DFT results

formula & symmetry & functional & remark & formation energy [eV/atom] \\
\hline
Hf3NbCN3 & I4mm & PET-OMat-S (machine-learned potential) & - & -1.5 \\
Ag2CuO & C2/m, no. 12 & HSE06 & - & 0.0 \\
TaHfN & Pmn21, no. 31 & r2SCAN+SOC & - & -1.2 \\
Hg2CdMgTe4 & Cm, no. 8 & r2SCAN & - & -0.5 \\
AlNaSi & P4/nmm, no. 129 & PBEsol & - & -0.1 \\
Al3InAs2Sb2 & R3m, no. 160 & HSE06 & - & -0.4 \\
Ca2CdO3 & P-3m1 & SevenNet-0 (machine-learned potential) & - & -2.4 \\
Sn3As4 & P-43m, no. 215 & HSE06 & doubtful: it includes the strain energy of another functional's geometry & -0.1 \\